DFT results

AcOOH oxidation in aqueous medium of the Si–Ge bond in a cluster mimicking SiGe beneath a native oxide film (Si(OSiH$_{3}$)$_{3}$-GeH$_{3}$), 3 extra explicit H2O, [etchant] = 1 M, multistep oxidation pathway / B3LYP-D4/C-PCM (remark: this method missed its lab check; ωB97M-V's barriers for Ge and SiGe are far above those from measured etch rates) / Gibbs energy rise at 25 °C (between the two points that set ωB97M-V's barrier): 73.3 kJ/mol
the gas-phase dissociative ionization e⁻ + CFBrI → CFBr⁺ + I + 2 e⁻ / r2SCAN-D4//ωB97X-D3(BJ) (remark: not checked against measurements) / thermochemical threshold energy at 0 K: 11.14 eV
As substituting for Si at the Σ7 (321)[-111] symmetric tilt grain boundary in diamond-cubic Si, substituting on the most open Si site, charge +1, one solute atom per 1.66 nm² / DFT-r2SCAN (remark: not checked against measurements; no finite-size charge correction) / segregation energy from a substitutional site in bulk Si (negative if bound): 0.03 eV
amorphous ternary oxide containing indium and zinc in a mole ratio of 1 to 1, O atom (bonded to 3 In and 1 Zn; 3.19 Å from the defect) at an O vacancy holding two H (charge 0; as two H on metals; the missing O was bonded to 2 In and 1 Zn; nearest metals Zn at 1.9 Å, In at 2.0 Å, In at 2.1 Å, In at 3.1 Å and In at 3.4 Å) / LAK on r2SCAN geometries (remark: such values missed their lab check; a learned potential made the glass; includes a lasting rearrangement of the glass) / quadrupole coupling C_Q of ¹⁷O: 2.35 MHz
gas-phase oxidative addition of N$_{2}$H$_{4}$ to RhCl(CO)$_{2}$ to form Rh(NH$_{2}$)$_{2}$Cl(CO)$_{2}$ / ωB97X-D3(BJ) / N-N distance (broken bond, in the product): 3.11 Å / N-N Mayer bond order (broken bond, in the product): 0.07 / Rh-N distance (shorter new bond in the product): 1.92 Å / Rh-N Mayer bond order (shorter new bond in the product): 1.04 / Rh-N distance (longer new bond in the product): 2.01 Å / Rh-N Mayer bond order (longer new bond in the product): 1.05
rearranged form of bare monoclinic HfO2(001), recoil ejection of Hf from the surface, Hf sitting 0.92 Å below the top atom, 5-fold coordinated to substrate O, one run after a 15.09 eV kick straight out along the normal, lateral cell area 1.06 nm², 0 K / r2SCAN molecular dynamics (remark: may be off, as the trajectory didn't conserve energy well) / kinetic energy of the Hf along the normal (at 136.87 fs): 2.22 eV / kinetic energy of the Hf along the normal (at 174.1 fs): 1.39 eV / kinetic energy of the Hf along the normal (at 217.67 fs): 1.11 eV
α-alumina in R$\bar{3}$c, H-H pair ($\mathrm{H_{i}}$–$\mathrm{H_{i}}$), charge +2, C1 symmetry, local vibrational mode: the 3rd highest of 6, a bend or wag of H across its bond to O / HSE06 at r2SCAN's lattice / harmonic wavenumber: 1279 cm-1
amorphous InGaZnO4 (cooled at 3 K/ps), O atom (bonded to 1 Ga and 3 Zn at 1.85 to 2.12 Å), defect-free, quenched sample 5 / HSE06 on r2SCAN geometries (remark: such values missed their lab check; a learned potential made the glass) / quadrupole coupling C_Q of ¹⁷O: -3.65 MHz
bare Ru(0001), reaction [C2H5S]* + Ru(tmm)(CO)3 → [C2H5S]Ru(tmm)(CO)2* + CO (Ru(tmm)(CO)3 = tricarbonyl(trimethylenemethane)ruthenium) at a full inhibitor layer of ethanethiol (bound by EtSH → C2H5S* + ½ H2; 6.3 per nm²), less one molecule per cell,, 1.57 nm² cell / r2SCAN+rVV10 (remark: not checked against measurements; other bonds change too; the top may be a constrained point on the way into the layer) / transition-state energy (relative to the separated reactants): 2.23 eV
(110) surface of molybdenum with a 2×1 superstructure of oxygen in threefold hollows at half-monolayer coverage, N atom (in C6H18N3Ti; bonded to 2 C and Ti; one of 2 alike) of the adsorbed product of the step Ti(NMe2)4 → Ti(NMe2)3* + NMe2*, coverage 0.89 × 10¹⁴ cm⁻² / r2SCAN+rVV10 (remark: the product may have lower forms) / bond length N-C: 1.45 Å / bond length N-Ti: 1.92 Å / height above the adsorbate-free surface's top heavy atom: 2.9 Å
amorphous ternary oxide containing indium and zinc in a mole ratio of 1 to 2, Zn atom (bonded to 4 O; 2.94 Å from the defect) at an O vacancy holding one H (charge +1; as H on metal; the missing O was bonded to 2 In and 2 Zn; nearest metals Zn at 1.9 Å, In at 2.1 Å, In at 2.3 Å, Zn at 2.9 Å and Zn at 3.5 Å) / DFT-r2SCAN (remark: such values missed their lab check; a learned potential made the glass; the sign means little, as η is near 1) / quadrupole coupling C_Q of ⁶⁷Zn: -27.3 MHz / field-gradient asymmetry η: 0.96
amorphous indium gallium zinc oxide with an atomic ratio of In:Ga:Zn = 1:3:2, Ga atom (bonded to 5 O; 3.86 Å from the defect) at interstitial H (charge -1; as a hydroxyl; nearest metals Zn at 2.4 Å, Zn at 2.5 Å, Zn at 2.8 Å, In at 2.9 Å and Ga at 2.9 Å) / HSE06 on r2SCAN geometries (remark: such values missed their lab check; a learned potential made the glass; metals trap two of the electrons, and in HSE06 such forms are almost never as stable as charge +1) / quadrupole coupling C_Q of ⁷¹Ga: -13.4 MHz